First-principles data

At the r2SCAN meta-GGA level, orthorhombic ordered Mo₃Ge₀.₇₅Si₀.₂₅ (space group Pmmm) shows a volume per atom of 15 Å^3/atom. According to HSE06 hybrid DFT, monoclinic RhCrTe₄ (space group P2/m) has a computed band-gap energy of 0.0 eV. According to r2SCAN+rVV10, tetragonal TlNaPo (space group P4/nmm) has an occupation n_6s per Tl atom of 1.9, a centroid of the occupied Tl 6s PDOS (E_VBM = 0) of -5.10 eV, an occupation n_6p per Tl atom of 1.2, a centroid of the occupied Tl 6p PDOS (E_VBM = 0) of -2.23 eV, an occupation n_6p per Po atom of 4.7 and a centroid of the occupied Po 6p PDOS (E_VBM = 0) of -1.36 eV. According to r2SCAN+rVV10, triclinic Se₂S (space group P1) has an electron DOS effective mass of 2.8 mₑ, a Nc at 300 K of 1.2e+20 cm^-3, a ΔE to next CB of 0.25 eV, an effective mass of a hole (m*h) of 0.91 mₑ, a hole density-of-states effective mass of 1.7 mₑ and a valence-band effective DOS at 300 K of 5.5e+19 cm^-3. At the r2SCAN+rVV10 level, triclinic C₆H₇ClN₂O₂ (space group P-1) shows a G of 5.8 GPa, a Young's modulus E of 15.9 GPa, a Poisson coefficient of 0.36, a density of 1.58 g/cc, a modulus of hydrostatic compression of 12.6 GPa and a universal anisotropic index of 12. According to r2SCAN meta-GGA, orthorhombic In₂IrMg₆ (space group Immm) has a DOS(EF) of 0.37 per eV per atom. According to r2SCAN meta-GGA, YRhZn (space group P-62m) has an intraband plasma frequency of 3.71 eV, an rms Fermi velocity ⟨v_F²⟩^(1/2) of 4.64 ×10⁵ m/s, an interconnect figure of merit ρλ of 18.4 ×10⁻¹⁶ Ω m², a lowest Drude plasma frequency of 3.67 eV, a maximum plasma frequency of 3.80 eV and an electrical resistivity times electron mean free path (ρ·λ) for transport along the best axis of 15.5 ×10⁻¹⁶ Ω m². According to r2SCAN meta-GGA, monoclinic SnNaF₅ (space group C2/c) has an occupation n_5s per Sn atom of 0.5, a centroid of the occupied Sn 5s PDOS (E_VBM = 0) of -5.52 eV, an occupation n_5p per Sn atom of 0.6, a centroid of the occupied Sn 5p PDOS (E_VBM = 0) of -2.99 eV, an occupation n_2p per F atom of 5.6 and a centroid of the occupied F 2p PDOS (E_VBM = 0) of -1.43 eV.